Compound & Space group & Case & Theory & Remark & Result \\
\hline
WSi$_{5}$C$_{6}$ & Pmm2 & - & r2SCAN & - & density of states within about 0.4 eV of the Fermi energy 0.184 states/eV per atom \\
FeAlGe & P4/nmm & Ga substituting for Al, 1 in 8 & HISS & - & density of states within about 0.4 eV of the Fermi energy 0.301 states/eV per atom \\
Zr$_{2}$TiGe$_{2}$ & P4/mbm & neutral vacancy on the titanium sublattice (VTi), 30-atom cell & WC & - & density of states within about 0.4 eV of the Fermi energy 0.775 states/eV per atom \\
Ba$_{8}$Mg & I4/mmm & - & OFR2 & - & density of states within about 0.4 eV of the Fermi energy 1.491 states/eV per atom \\
TiIr$_{2}$Al$_{8}$ & Immm & lead on the aluminum site (PbAl) (next to 7 Al, 3 Ir and 1 Ti), 6.25% Pb & HSE06 & doubtful: the average over energy may be far from the value at the Fermi level itself, and can even change the other way & density of states within about 0.4 eV of the Fermi energy 0.187 states/eV per atom \\
AgCu$_{2}$SbTe$_{4}$ & I$\bar{4}$2m & bismuth on the tellurium site (BiTe), 1 in 20 & PBEsol & - & density of states within about 0.4 eV of the Fermi energy 0.377 states/eV per atom \\
Ti$_{6}$FeIn$_{2}$ & P$\bar{6}$2m & hafnium on the titanium site (HfTi) (13-fold site), 1 in 18 & r2SCAN & - & density of states within about 0.4 eV of the Fermi energy 1.083 states/eV per atom \\
CrCoNi$_{2}$ & P4/mmm & - & LDA (VWN) & - & density of states within about 0.4 eV of the Fermi energy 1.298 states/eV per atom; DOS spin polarization near E$_{F}$ 54.30 %; largest atomic spin magnetic moment 1.525 μB \\
Sc$_{3}$ZnO & Pm$\bar{3}$m & - & HSE06 & - & density of states within about 0.4 eV of the Fermi energy 0.357 states/eV per atom; isotropic shear modulus μ (Hill approximation) 84.67 GPa; Hill-averaged Young's modulus 201.0 GPa; C$_{11}$ 217.0 GPa; C$_{12}$ 51.97 GPa; C$_{44}$ 86.14 GPa \\
TaMoS$_{4}$ & Pmma & - & r2SCAN+D3(BJ) & - & density of states within about 0.4 eV of the Fermi energy 0.432 states/eV per atom; isotropic shear modulus μ (Hill approximation) 35.12 GPa; Hill-averaged Young's modulus 87.47 GPa; Voigt-Reuss-Hill Poisson ratio ν$_{VRH}$ 0.245 \\
PdAu & C2/m & - & HSE06 & - & density of states within about 0.4 eV of the Fermi energy 0.466 states/eV per atom \\
ordered Hf$_{0.5}$Zr$_{1.5}$N & Cmmm & molybdenum on the hafnium site (MoHf), 1 in 4 & optB88-vdW & - & density of states within about 0.4 eV of the Fermi energy 0.495 states/eV per atom \\
Hf2MnCo3 & P63/mmc & Ti substituting for Hf, 1 in 12 & r2SCAN & not the ground state; doubtful & density of states within about 0.4 eV of the Fermi energy 0.899 states/eV per atom; DOS spin polarization near E$_{F}$ -27.68 %; total spin magnetic moment of the cell 30.03 μB; largest atomic spin magnetic moment 2.913 μB \\
paramontroseite vanadium dioxide & - & - & HSE06 & - & density of states within about 0.4 eV of the Fermi energy 0.003 states/eV per atom; largest atomic spin magnetic moment 0.889 μB \\
Ca$_{2}$Rh$_{4}$InSb$_{3}$ & C222 & bismuth on the antimony site (BiSb) (4-fold site), 1 in 9 & HSE06 & - & density of states within about 0.4 eV of the Fermi energy 0.444 states/eV per atom \\
L12 CrPd$_{3}$ & Pm$\bar{3}$m & neutral hydrogen interstitial (H$_{i}$), 32-atom cell & SOGGA & - & density of states within about 0.4 eV of the Fermi energy 1.147 states/eV per atom; total spin magnetic moment of the cell 0.000 μB; largest atomic spin magnetic moment 3.059 μB \\
TiFeSi & P$\bar{6}$2m & neutral vacancy on the titanium sublattice (VTi), 27-atom cell & r2SCAN & - & density of states within about 0.4 eV of the Fermi energy 0.686 states/eV per atom; DOS spin polarization near E$_{F}$ -16.98 %; total spin magnetic moment of the cell 11.71 μB; largest atomic spin magnetic moment 2.088 μB \\
Mg$_{2}$NiAg & Fm$\bar{3}$m & - & LDA & - & density of states within about 0.4 eV of the Fermi energy 0.400 states/eV per atom \\
SrLa2Ag2Al7 & C2/m & - & r2SCAN+SOC & - & density of states within about 0.4 eV of the Fermi energy 0.408 states/eV per atom \\
Ca3Y & P4/nmm & neutral Ca vacancy (site 2 of 3), 32-atom cell & r2SCAN+SOC & - & density of states within about 0.4 eV of the Fermi energy 1.208 states/eV per atom \\
WMoS2Te2 & P21/m & I substituting for S (next to 3 W), 1 in 8 & optPBE-vdW & - & density of states within about 0.4 eV of the Fermi energy 0.386 states/eV per atom \\
Sr$_{2}$MgPd$_{4}$Sb$_{3}$ & P$\bar{4}$m2 & neutral vacancy on the palladium sublattice (VPd) (site 1 of 3), 30-atom cell & HSE06 & - & density of states within about 0.4 eV of the Fermi energy 0.350 states/eV per atom \\
Mg$_{3}$Y$_{2}$Cu & R$\bar{3}$m & scandium on the yttrium site (ScY), 1 in 8 & r2SCAN & - & density of states within about 0.4 eV of the Fermi energy 0.837 states/eV per atom \\
ZrPd$_{12}$Bi$_{3}$ & P4/mmm & - & r2SCAN & doubtful: the average over energy may be far from the value at the Fermi level itself, and can even change the other way & density of states within about 0.4 eV of the Fermi energy 0.499 states/eV per atom \\